{"formula": "CuCdGaS3", "sg": "Cm", "xc": "r²SCAN shifted to the HSE06 gap", "refractive index at 589 nm (along b)": 2.58, "refractive index at 589 nm (along a)": 2.74, "refractive index at 589 nm (perpendicular to the ab plane)": 2.83}
{"formula": "C8H7NO6", "sg": "P2_1/m, monoclinic", "xc": "r²SCAN+rVV10", "mean Bader charge (C) [e]": 0.79, "mean Bader charge (H) [e]": 0.36, "mean Bader charge (O) [e]": -1.24, "mean Bader charge (N) [e]": -1.37}